Simulation summary

- bcc Mo(110) / 15.5 O atoms per nm² / hcp Ru(0001) junction, bottom-to-top order, 14:15 surface-cell match, maximum strain 1.4%, 11° twist between close-packed rows of successive crystals: DFT (r2SCAN) (remark: this method missed its lab check; an idealized interface; a lower structure may exist) work of separation at the weakest cut 1.76 J/m²
- Σ33 [11̄0] symmetrical tilt boundary with a (225) boundary plane in f.c.c. aluminum: DFT (r2SCAN) (remark: not checked against measurements; a lower structure may exist; the work of separation may be too high; may not be converged; the cut leaves faces that lie above the crystal's plain ones; may depend on the cell's size) W_sep (work of separation) 1.84 J/m²
- the Σ11 (110)/(-7 -7 12)[1-10] asymmetric tilt grain boundary in bcc Mo: DFT-PBEsol (remark: not checked against measurements) W_sep (work of separation) 4.40 J/m²
- Σ3 (445̄)/(2̄2̄7) asymmetric tilt grain boundary about [11̄0] in RuAl (CsCl structure): DFT (r2SCAN) (remark: not checked against measurements) W_sep (work of separation) 4.58 J/m²
- the L12 Al3Sc(111) / 8.1 N atoms per nm² / L12 Al3Sc(111) junction, listed from the bottom up, close-packed rows parallel, the two leads aligned: RPBE (remark: the same calculation in r2SCAN missed its lab check; an idealized interface; the parted faces rebuild; a lower structure may exist) work of separation at the weakest cut 1.91 J/m²
- the (43-74) twin boundary in hcp Ru: RPBE (remark: not checked against measurements; a lower structure may exist; may depend on the cell's size) W_sep (work of separation) 4.25 J/m²
- Σ43 (761)[-111] symmetric tilt grain boundary in bcc Nb: RPBE (remark: not checked against measurements) W_sep (work of separation) 3.36 J/m²
- bcc Mo(110) / 3.5 O atoms per nm² / bcc W(110) junction, bottom-up, ≤ 0.3% lattice strain, aligned close-packed directions: DFT (r2SCAN) (remark: this method missed its lab check; an idealized interface) work of separation at the weakest cut 4.66 J/m²
- Σ59 (553)[1-10] symmetric tilt grain boundary in bcc W: DFT (r2SCAN) (remark: not checked against measurements) W_sep (work of separation) 4.95 J/m²
- Σ9 (110) twist grain boundary in fcc Ir: RPBE (remark: not checked against measurements; the cut leaves faces that lie above the crystal's plain ones) W_sep (work of separation) 3.66 J/m²
- interface between bcc Mo(110) and fcc Cu(111) containing 28.4 oxygen atoms per square nanometer, bottom-to-top order, 11:14 surface-cell match, maximum strain 1.7%, 4° twist between close-packed rows of successive crystals: DFT (r2SCAN) (remark: this method missed its lab check; an idealized interface; the parted faces rebuild) work of separation at the weakest cut 0.57 J/m²
- (212) twin boundary in MnP-type NiSi: DFT (r2SCAN) (remark: not checked against measurements) W_sep (work of separation) 2.84 J/m²